HgCu2GeS2Se2 (Fmm2, no. 42), (110) surface plane, 11.2 Å film by DFT-LDA => work function 5.48 eV
SiBiTe3, neutral Te_Bi center in a sheet, 30-atom cell by r²SCAN+D4 => work function 4.18 eV
PtCoFe (P-6m2, no. 187), (11-20) surface plane, 10.2 Å film by r2SCAN meta-GGA => work function 4.86 eV
Ru4CrTi3 (P4/mmm, no. 123), (110) surface plane, 10.7 Å film by DFT (PBEsol) (remark: doubtful) => work function 4.64 eV
Ni2SrSi (Pmmn, no. 59), (100) surface plane, 4.0 Å film by SG4 => work function 3.23 eV
Sc5CN4 (I4/m, no. 87), (110) surface plane, 10.1 Å film by HSE06 hybrid DFT (remark: doubtful) => work function 3.99 eV
NiLu, thin film exposing the (010) face, about 8 Å thick, with La for the outermost Lu by DFT (PBEsol) => work function 2.95 eV
GaFe5 (C2/m, no. 12), (100) surface plane, 3.4 Å film by HSE06 hybrid DFT => work function 3.72 eV
Ca3YZr2N6, (010) film, about 10 Å thick ({11-20} on the underlying hexagonal axes), with Mg for the outermost Ca by DFT (PBEsol) => work function 4.65 eV
SnAg5 (Cmmm, no. 65), (100) surface plane, 8.4 Å film by HSE06 hybrid DFT => work function 4.24 eV
AlCoRh2 (P3m1, no. 156), (11-20) surface plane, 6.7 Å film by DFT (PBEsol) => work function 4.50 eV
Ga2CuPd3 (Ibam, no. 72), (010) surface plane, 19.7 Å film by HSE06 hybrid DFT => work function 4.74 eV
TiRuRhZn (F-43m), (110) surface, 10.6 Å film by r2SCAN meta-GGA => work function 4.55 eV
PtSn2TaSe8 (Pm, no. 6), 2D form, 1 layer by HSE06+D3(BJ) => work function 5.28 eV
AlIrLu (P-62m, no. 189), (10-10) surface plane, 6.0 Å film by r2SCAN meta-GGA => work function 3.53 eV
Sn2Ni3Sb (Cmcm, no. 63), (100) surface plane, 11.8 Å film by HISS => work function 4.69 eV
Ir2Zn2B (P4/mbm), (100) surface, 8.5 Å film by DFT (PBEsol) => work function 4.45 eV
Zn6Cu5Pt (Immm, no. 71), (001) surface plane, 17.2 Å film by DFT (PBEsol) => work function 4.60 eV
Sn6InRh4 (I-42m, no. 121), (001) surface plane, 4.8 Å film by r²SCAN+SOC => work function 4.68 eV
MoNbS3Se, As_Se center in a sheet, 1 in 6 by r²SCAN+SOC (remark: doubtful) => work function 5.88 eV
CuYSi3 (P2/m, no. 10), (110) surface plane, 8.4 Å film by HSE06 hybrid DFT => work function 3.98 eV
InCu5 (P-62m, no. 189), (10-10) surface plane, 11.9 Å film by r2SCAN meta-GGA => work function 4.49 eV
InRh2Y2 (Immm, no. 71), (010) surface plane, 11.6 Å film by DFT (PBEsol) => work function 3.78 eV
RhNb2S6 (C2/m, no. 12), 2D form, 2 layers by r²SCAN+D3(BJ) (remark: doubtful) => work function 6.13 eV